DFT results

We ran ωB97M-V//PBE0-D3(BJ) on the gas-phase reaction PtCpMe3 → PtCpMe2 + Me (remark: not checked against measurements) and found that its bond dissociation enthalpy at 298 K is 215.8 kJ mol⁻¹, its free energy change ΔG for the reaction at 298 K, 1 bar is 166 kJ mol⁻¹, its free energy change ΔG for the reaction at 500 K, 1 bar is 132 kJ mol⁻¹ and its free energy change ΔG for the reaction at 700 K, 1 bar is 98 kJ mol⁻¹.
We ran LAK on r2SCAN geometries on an O atom (bonded to 4 In; 3.08 Å from the defect) at an O vacancy (charge 0; the missing O was bonded to 1 In and 2 Ga; nearest metals Ga at 1.6 Å, In at 1.7 Å, Ga at 2.4 Å, Zn at 2.6 Å and In at 3.4 Å) in amorphous multicomponent oxide with In, Ga and Zn cations in a mole ratio of 3:1:1 (remark: such values missed their lab check; a learned potential made the glass) and found that its C_Q(¹⁷O) is 1.88 MHz.
When an As_2O≡Ga• centre near the interface of Al₂O₃ on Ga-terminated GaAs(001) (0.8 Å into the GaAs from interface 1, the upper cation-terminated (001) face of GaAs against Al2O3, total charge 0, reaction: Ga• + H2O → Ga-OH + H) is calculated with r2SCAN+rVV10 (remark: one path at one site in one model; the released atom ends up bonded, not free; an end point may not be fully relaxed; the path dips below its start; the products have a lower arrangement; not checked against measurements), the reaction energy (negative = exothermic) is 0.29 eV.
When Al(Me-amd)(CH3)2 adsorbed on Ru(10-11) (Me-amd: N,N'-dimethylacetamidinate) is calculated with rev-vdW-DF2 (remark: some starts fell apart, so it may be short-lived), the aluminum–nitrogen bond length in the adsorbate is 1.98 Å, the d_max(C-N) within the adsorbate is 1.48 Å and the intramolecular C–C bond length of the adsorbed species is 1.51 Å.
When the gas-phase dissociation IrCp(py)⁻ (rearranged) → Ir(py)⁻ (as loosely held pieces) + Cp (py: pyridine) is calculated with ωB97M-V//ωB97X-D3(BJ) (remark: not checked against measurements; a ground state's spin is unsure; the ion is at best metastable; a dipole-bound anion wouldn't show in this basis), the dissociation energy at 0 K is 4.51 eV.
We ran ωB97M-V/SMD//B3LYP-D4 with no outer waters on the formation of [Fe(C₃H₇NO₂)(OH)(H₂O)₄]²⁺ from [Fe(H₂O)₆]³⁺ and C₃H₆NO₂⁻ in aqueous solution with release of H₂O (ligand, in any protonation state: β-alaninate) (remark: this method missed its lab check; the method's mean absolute error on like measurements is 8.1 log units) and found that its log K for binding at 25 °C is 24.9 and its standard Gibbs energy of reaction (ΔrG°) at 25 °C is -141.9 kJ mol⁻¹.
When the reaction N-H* + HfCp(NMe2)3 → N-Hf(C5H5)(NMe2)2* + HNMe2 (HfCp(NMe2)3 = (cyclopentadienyl)tris(dimethylamido)hafnium) at a full inhibitor layer of methanesulfonic acid (bound by MeSO3H + NH2* → CH3SO3* + NH3; 3.4 per nm²) on amorphous Si3N4 with 4.3 NH2 and 4.3 NH per nm² (1.16 nm² cell) is calculated with r2SCAN+rVV10 (remark: not checked against measurements; a spectator ligand has slipped on or left its metal; from a constrained structure, not a true saddle; its edge-sharing tetrahedra may be unusually reactive; one patch of a glass that a learned potential made; the slab has a lower form), the ETS relative to the separated reactants is 1.73 eV, the activation energy from the adsorbed state is 2.53 eV and the shift of the transition-state energy by the inhibitor, inhibited less uninhibited surface, each at its best site is 2.21 eV.
When the aqueous oxidation of the Si-Si bond of Si(OSiH3)(SiH3)(OH)-SiH3 (a cluster model of silicon with oxygen) by H2O2 (explicit solvation by 3 extra waters, 1 molar etchant, oxidation in more than one elementary step) is calculated with PBE0-D3(BJ)/SMD//B3LYP-D4 (remark: this method missed its lab check), the effective activation Gibbs energy at 25 °C (maximum rise above the lowest preceding minimum, reactants included) is 83.7 kJ mol⁻¹ and the log10(k_Eyring/s⁻¹) per bond at 25 °C with 1 mol/L etchant is -1.9.
We ran scalar-relativistic CCSD(T) on the isolated neutral Li–S diatomic system (lowest-lying state found, measured from the free-atom dissociation limit) (remark: not checked against measurements) and found that its interatomic potential energy U(r) at r = 0.05 Å is 9863.1 eV, its interatomic potential energy U(r) at r = 0.07 Å is 6308.0 eV, its interatomic potential energy U(r) at r = 0.1 Å is 3763.8 eV, its interatomic potential energy U(r) at r = 0.125 Å is 2651.0 eV, its interatomic potential energy U(r) at r = 0.15 Å is 1961.8 eV and its interatomic potential energy U(r) at r = 0.25 Å is 806.2 eV.
When tetragonal (P42/nmc) Hf0.5Zr0.5O2 with Ga on 12.5% of the cation sites and compensating vacancies on 3.12% of the O sites (stress-free, one quasi-random Hf14Zr14Ga4O62 cell) is calculated with LDA (remark: the same calculation in r2SCAN+rVV10 missed its lab check; the tetragonal cell is distorted, and is tetragonal only on average), the energy referenced to the polar Pca21 structure is -43.5 meV per formula unit.
We ran r2SCAN+rVV10 on wurtzite BeO with 16.7% Mg on the cation sublattice (single-domain, fully relaxed Be₄₀Mg₈O₄₈ supercell, one special quasi-random structure) (remark: not checked against measurements) and found that its elastic constant C11 is 370 GPa, its elastic constant C12 is 132 GPa, its elastic constant C13 is 113 GPa, its elastic constant C33 is 361 GPa and its elastic constant C44 is 118 GPa.
When tricarbonyl(2,3-dimethylbutadiene)ruthenium adsorbed on a full inhibitor layer of bis(dimethylamino)dimethylsilane (bound by SiMe2(NMe2)2 → SiC4H12N* + C2H6N*; 1.1 per nm²) on bare TiN(100) surface (simulation cell cross-section 1.78 nm²) is calculated with optB88-vdW//r2SCAN+rVV10 (remark: not checked against measurements), the energy of molecular adsorption, with negative values meaning bound is -0.92 eV.
When a cobalt interstitial (Coᵢ) in hexagonal lanthana (in the most stable geometry along its diffusion pathway) is calculated with r2SCAN (remark: a rival form or path lies close; the supercell may bias an open shell's anisotropy; not checked against measurements), the P_min (q = 0), lowest principal value of the elastic dipole tensor Pij (P > 0 for expansion) is 13.2 eV, the P2 (q = 0), elastic dipole tensor eigenvalue with P1 ≤ P2 ≤ P3 (positive for expansion) is 15.7 eV and the highest principal component of the elastic dipole tensor, P_max (charge state 0, positive for expansion of the host) is 20.3 eV.
When the first intermediate in the aqueous cleavage of the Ge-O bond of Ge(OH)2F-OSiH3 (a cluster model of SiGe's oxide) by F⁻ (3 further explicit waters, etchant at 1 mol/L, associative path; at this point: adduct) is calculated with ωB97M-V/SMD//B3LYP-D4, the Wiberg bond order (WBO) of the germanium–oxygen bond to the leaving group is 0.70, the central Ge atomic charge (IAO) is 1.80 e and the IAO partial charge of the leaving oxygen atom is -0.98 e.
When the gas-phase reaction SiH3OCH(CH2N(CH3)2)(CH3) → Hdmap + SiH2 (Hdmap: 1-dimethylamino-2-propanol) is calculated with transition-state theory on ωB97M-V//PBE0-D3(BJ) with Lindemann falloff (remark: this method missed its lab check on main-group rates; the saddle lies below the separated products), the log10 of the first-order rate constant in s⁻¹ at 300 °C under 100 Pa of N₂ is -11.9.
When heavily N-doped 4H-SiC (P6_3mc) with 2.78% substitution on the Si sublattice (1.3×10²¹ cm⁻³) (neutral dopants periodically arranged on quasi-cubic sites (4 C neighbors, Cs symmetry), undoped lattice constants from r2SCAN, SOC omitted) is calculated with LAK on r2SCAN geometries (remark: not checked against measurements; another form is close in energy, and other methods may prefer it), the calculated doped-supercell band gap (filled to empty bands, sampled k-points) is 0.648 eV.
We ran detailed balance with unit sticking on optB88-vdW//rev-vdW-DF2 on AlH(CH3)Cl adsorbed on Al/Rh-terminated RhAl(110) (remark: the same calculation in rev-vdW-DF2 missed its lab check on binding energies) and found that its log₁₀ of the desorption rate coefficient in s⁻¹ at 200 °C is -9.4, its log₁₀ of the desorption rate coefficient in s⁻¹ at 300 °C is -4.8 and its log₁₀ of the desorption rate coefficient in s⁻¹ at 400 °C is -1.6.
When an O atom (bonded to 1 In, 2 Ga and 1 Zn at 1.86 to 2.42 Å) in amorphous multicomponent oxide with In, Ga and Zn cations in a mole ratio of 4:2:3 (melt-quench model no. 3, without defects) is calculated with LAK on r2SCAN geometries (remark: such values missed their lab check; a learned potential made the glass), the C_Q(¹⁷O) is -1.46 MHz.
We ran r2SCAN on an In atom (bonded to 6 O; to 5 O without the defect; 3.87 Å from the defect) at an O vacancy (charge 0; the missing O was bonded to 3 In and 1 Ga; nearest metals In at 1.9 Å, In at 2.2 Å, In at 2.5 Å, Ga at 3.1 Å and Ga at 3.5 Å) in amorphous oxide of In and Ga in the atomic ratio 3:1 (remark: not checked against measurements; a learned potential made the glass; it may ionize in a larger cell; includes a lasting rearrangement of the glass; with the core hole its sign may differ) and found that its initial-state contribution to the In 1s binding energy shift from the average over In atoms in the defect-free film is -0.20 eV and its change in the atom's initial-state In 1s binding energy on introducing the defect is -0.11 eV.
We ran LAK on r2SCAN geometries on an O atom (neighbours Ga at 1.85 Å (which has 4 O), Ga at 1.87 Å (4 O), Ga at 1.91 Å (4 O); 2.35 Å from the defect) at an O vacancy (charge +2; the missing O was bonded to 4 Ga; nearest metals Ga at 2.1 Å, Ga at 2.1 Å, Ga at 2.1 Å, Ga at 2.2 Å and Ga at 3.3 Å) in amorphous oxide of In and Ga in the atomic ratio 1:2 (remark: such values missed their lab check; a learned potential made the glass) and found that its C_Q(¹⁷O) is 6.28 MHz and its asymmetry parameter η of the electric field gradient tensor is 0.40.
When the aqueous cleavage of the Si-N bond of Si(OH)3-N(SiH3)2 (a cluster model of silicon nitride) by HF2⁻ (3 further explicit waters, etchant at 1 mol/L, an alternative to the lowest path found, associative path) is calculated with ωB97M-V/SMD//B3LYP-D4 (remark: this method missed its lab check; ωB97M-V's Si-N barriers are far below those from measured etch rates), the effective activation Gibbs energy at 25 °C (maximum rise above the lowest preceding minimum, reactants included) is 69.1 kJ mol⁻¹.
When Ti on W's site in 2H-WS2 (P63/mmc) (2H polytype, at the measured lattice, charge -2, atom: W with 6 S at 2.40 Å, 3.2 Å from the defect) is calculated with r2SCAN, the ground-state Bader charge of W is 1.32 e and the change in W Bader charge relative to the perfect crystal is -0.04 e.
When the aqueous reaction H13FSi9 (SMILES F[Si]12[SiH2][SiH]3[SiH2][SiH]([SiH2][SiH]1[SiH2]3)[SiH2]2) + H2O2 → H13FOSi9 (SMILES F[Si]12O[SiH2][SiH]3[SiH2][SiH]([SiH2][SiH]1[SiH2]3)[SiH2]2) + H2O (undissociated molecules at 1 mol/L in pure water, no explicit solvent) is calculated with ωB97M-V/C-PCM//B3LYP-D4 (remark: checked against only a few measurements), the Gibbs free energy change for the reaction at 25 °C is -510.0 kJ mol⁻¹.
When Y on Ge's site in GeSi3 (P-4m2) (an ordered alloy) is calculated with r2SCAN with HSE06 band edges (remark: a further charge may be stable; this method missed its lab check), the upper limit of the stable charge-state range is 0.00 e and the lowest thermodynamically stable charge state is -1 e.
We ran RPBE//r2SCAN+rVV10 on the etch step (*O)3Si(OH) + HF(g) → (*O)3SiF + H2O(g) (HF replacing OH) on amorphous SiO2 with 1.4 free OH per nm² (at the Si that starts bonded to O at 1.62, O at 1.64, O at 1.64 and O at 1.66 Å, whose 1.62 Å bond breaks, 1.45 nm² cell) (remark: r2SCAN+rVV10 missed its lab check on barriers; one patch of a glass that a learned potential made; one site of one small amorphous model; other bonds change too; the surface is metastable, as it has a lower form) and found that its activation barrier relative to the adsorbed reactants is 1.17 eV, its TS energy relative to isolated reactants is 1.12 eV and its activation energy of the reverse reaction starting from the adsorbed products is 1.43 eV.
We ran r2SCAN+rVV10 on Co_5/θ-TaN(0001) with 1 ML NH occupying the next N sites (best structure from the search, no reaction with the substrate) (remark: this method missed its lab check; rests on an intact structure that is metastable against reacting with the surface; the program warned about an electronic state; the slab's magnetism may be an artefact; an idealized termination) and found that its energy gain per atom on clustering of isolated adatoms (positive if clustering is favourable) is -0.09 eV, its energy to remove one atom from the cluster as an isolated adatom is -0.52 eV, its average binding energy per atom of the supported cluster, free-atom reference (positive = bound) is 2.87 eV and its fragmentation energy, N → 3 + 2 atoms, both fragments adsorbed is -0.31 eV.
When SiF₄ on amorphous Al₂O₃ with fluorine at 7.2 per nm² (molecularly adsorbed at 0.90 per nm²) is calculated with r2SCAN+rVV10 (remark: one small patch, and a learned potential made the glass; the surface is metastable, as it has a lower form; at best metastable, as a reacted form is lower in r2SCAN+rVV10; a bond of the surface opens), the d_min(F_ads-Al_surf) is 1.76 Å, the d_min(Si_ads-O_surf) is 1.57 Å and the largest Δr(Si–F) upon adsorption is 0.249 Å.
When the reaction Hf* + Hacac(g) → Hf(acac)* + H* (on O) at a top Hf atom (originally bonded to 5 O) on amorphous HfO₂ with an unpassivated surface (1.19 nm^2 surface supercell) is calculated with ωB97M-V//r2SCAN+rVV10 (remark: not checked against measurements; one patch of a glass that a learned potential made), the ΔE of ligand uptake is -3.36 eV.
When the gas-phase reaction BiH2(OMe) → BiH2 + OMe is calculated with r2SCAN-D4//PBE0-D3(BJ) (remark: not checked against measurements), the bond dissociation enthalpy at 298 K is 212.7 kJ mol⁻¹.
We ran transition-state theory on rev-vdW-DF2//r2SCAN+rVV10 on (diisopropylamino)silane adsorbed on a full inhibitor layer of aniline (bound by aniline → C6H6N* + ½ H2; 2.0 per nm²) on bare W(110) (1.48 nm² cell, gas at 10 Pa) (remark: not checked against measurements; with estimated vibrations) and found that its base-10 logarithm of the equilibrium fractional coverage of the intact adsorbate at 250 °C, without reactions is 0.0.
When A15 V3Si (Pm-3n) is calculated with rev-vdW-DF2, the harmonic formation enthalpy at 298 K is -0.450 eV per atom.
When the gas-phase dissociative electron attachment e⁻ + HfCp(NMe2) → HfCp⁻ + NMe2 is calculated with ωB97M-V//ωB97X-D3(BJ) (remark: not checked against measurements; spin-contaminated), the 0 K thermochemical threshold energy is 3.63 eV.